Simulation summary

PrCuO2 in P63/mmc by r2SCAN meta-GGA -> ρ_calc 5.55 g cm⁻³, energy above the lowest-energy combination of other phases 34 meV/atom
AlCu2Ni in I4/mmm by GGA-PBEsol -> ρ_calc 7.64 g cm⁻³, energy above the lowest-energy combination of other phases 60 meV/atom, density of states at the Fermi level 0.42 per eV per atom
BiCdClO2 in P2_1/m, (100) surface by r2SCAN+rVV10 -> ionization potential (IP) 7.43 eV
In26MoP27 in F-43m, (110) surface by r2SCAN+rVV10 -> ionization potential (IP) 4.42 eV
americium monotelluride in Fm-3m, (100) surface by r2SCAN meta-GGA -> surface energy per unit area 0.42 J/m2
CsGaH2 in Cmcm by r2SCAN meta-GGA -> mean atomic volume 22.4 Å^3/atom
Al2O6W in Pnma by r2SCAN meta-GGA -> bulk modulus K 139 GPa
Li2ZnSiSe4 in I-42m by r2SCAN+rVV10 -> theoretical minimum direct band gap 2.38 eV
PdV2F12 in P21 by r2SCAN+U+rVV10 -> energy cost of exfoliation per unit area (ΔE_exf) 13.6 meV Å⁻²
Mg4Mo2O9 in P-3c1, nonmagnetic calculation by r2SCAN+U -> theoretical minimum direct band gap 1.02 eV
beryllium orthophosphate in C2/c, gold interstitial by r2SCAN, against HSE06's band edges -> donor CTL below the CB minimum 3.80 eV, acceptor ionisation energy (E_A − E_V) 4.80 eV, min(E_T − E_V, E_C − E_T) for the deepest defect level 3.80 eV
AlNaO4Si in I-4, helium interstitial by r2SCAN meta-GGA (remark: in a cell of 14 atoms, with one Na atom pushed out of its site) -> binding energy of a single interstitial He atom -0.21 eV, relaxation volume of one He interstitial 5.0 Å³
Tm13Te20 in P2/m by r2SCAN meta-GGA -> mean atomic volume 34.0 Å^3/atom
C4Hf6Sn3 in P6_3/mmc by GGA-PBEsol -> mean atomic volume 16.2 Å^3/atom
MoO6RhY in Pna2_1 by r2SCAN meta-GGA -> G 84 GPa, tensile modulus 217 GPa
aluminium antimonate in Pna2_1, (110) surface by r2SCAN+rVV10 -> surface energy per unit area 1.75 J/m2
Ni25Si9 in P-3, (10-10) surface, no spin by r2SCAN meta-GGA -> surface energy per unit area 2.16 J/m2
CaLaN3 in Cm, (10-1) surface by r2SCAN meta-GGA -> surface energy per unit area 0.68 J/m2
Cr22O72PRe in Pm by HSE06 hybrid DFT -> theoretical electronic band gap E_g with SOC included 1.02 eV
CoRhSi in Pnma by r2SCAN meta-GGA -> theoretical bandgap 0.00 eV
Hf3Hg2Os2 in I4/mmm by r2SCAN meta-GGA -> theoretical bandgap 0.00 eV
K2MgGeS4 in Fddd by HSE06 hybrid DFT -> theoretical minimum direct band gap 3.97 eV
Ti8TaW11N20 in P4mm by r2SCAN meta-GGA -> formation enthalpy -1.08 eV/atom
tellurium(IV) oxide in C2/c by r2SCAN+rVV10 -> formation enthalpy -1.11 eV/atom; vs observed: TeO2 (P41212): formation enthalpy -321.96 kJ/mol (298 K)